Within PBEsol on rescaled r2SCAN geometries, a freestanding 4.03 nm (110) film of OsAl (Pm3̄m, No. 221) (19 atomic layers thick, [001] transport direction, T = 300 K) (remark: not checked against measurements) is found to have a ballistic Landauer conductance per width of 61.2 G₀/nm, an area-normalized ballistic conductance of 1.18 ×10¹⁵ S/m², a bulk-normalized ballistic conductance per area of 0.931 and a bulk-normalized conductivity (CRTA, same τ as bulk) of 0.797.
Within PBEsol ΔSCF on r2SCAN+rVV10 geometries, a C atom (bonded to 3 H and C; one of 3 alike) of intact adsorbed SiH3(NiPr2) on bare TiSi₂ (001) substrate (C54 phase) (at a coverage of 0.64/nm²) (remark: not checked against measurements; the thin slab distorts; the surface is metastable, as it has a lower form; a bond of the surface opens; the hole is probably overscreened in this small cell; a charge-transfer final state, so the main line may lie higher) is found to have a vacuum-referenced C 1s binding-energy shift (work function of the adsorbate-free surface added) vs. gas-phase SiH₃(NiPr₂) (C bonded to 3 H and C) of -1.48 eV.
Within rev-vdW-DF2, the band of the antisymmetric Hf-Cl stretch of Cl bonded to Hf (one mode per cell) at the reacting site after the step Ge-O-H* + HfCl4 → Ge-O-HfCl3* + HCl (earlier: GeCl4 binds at O-H and loses Cl as HCl, then H2O replaces the grafted group's Cl with OH, releasing HCl (three times)) on OH-terminated α-cristobalite SiO₂(101) with 4.9 single Si-OH groups per nm² (A_cell = 1.6 nm²) (remark: the product may have lower forms) is found to have a mean bond length ⟨r⟩ of the stretching bonds of 2.434 Å.
The etch step (*Si)3Si• + PF5(g) → (*Si)3SiF + PF4(g) (the dangling bond taking F from PF5) on Si(111), with one F on each top Si atom (1.15 nm² cell) was studied in transition-state theory on HSE06-D3(BJ)//r2SCAN+rVV10 (remark: this method missed its lab check on barriers; semilocal DFT tends to lower or remove radicals' barriers), where its log10(k/s⁻¹) from the adsorbed state at 25 °C equals -5.3 and its log10(k/s⁻¹) from the adsorbed state at 250 °C equals 2.1.